Within HSE06, ordered In0.2Ga0.2Al0.6As0.6Sb0.4 (C222) is found to have a mixing energy relative to Ga2Al3As3Sb2 and In2Al3As3Sb2 in the I-4m2 structure of 0.268 meV atom⁻¹.